Computed values

LaScSi2O7 (C2) by MACE-MPA-0 (machine-learned potential) (remark: without LO-TO splitting) → highest zone-center phonon 940 cm⁻¹
Na2ZnMnF7 (Imma, orthorhombic) by r2SCAN meta-GGA → magnetic moment 0.36 μB per atom